rhombohedral ordered In0.5Ga0.5Te (R3m) by MACE-MPA-0+D3(BJ) (machine-learned potential) => lowest zone-centre optic mode frequency (negative when imaginary) 40.90 1/cm
SbBr3 (C2/m), -2.4% uniaxial strain along [100], other dimensions held by PBE+D3(BJ) => lowest zone-centre optic mode frequency (negative when imaginary) 26.72 1/cm
trigonal Ti3ZrNb2N6 (P3m1), at 8 GPa by DFT-PBEsol => DOS near E_F (about ±0.4 eV) 0.417 states/eV per atom
Cu3Au-type MnPt3, spins alternating (111) planes by DFT-PBEsol => DOS near E_F (about ±0.4 eV) 0.999 states/eV per atom, largest single-site spin moment (m_max) 3.507 Bohr magnetons, total energy relative to the ferromagnetically initialized calculation 183.8 meV per Mn atom; vs experiment: MnPt3 (Pm-3m): ordered moment = 3.6 μB (for Mn)